Simulation summary

Formula & Theory & Hirshfeld charge q(Ni) in the first product [e] & Si-Cl bond length in the second product (bond formed by the reaction) [Å] & Mayer bond index for the Si-Cl bond formed in the second product & q(Si) (Hirshfeld, second product) [e] \\
\hline
NiCl$_2$ + SiCl$_3$ → NiCl + SiCl$_4$ (abstraction, gas phase) & ωB97X-D3(BJ) & 0.33 & 2.02 & 1.25 & 0.34 \\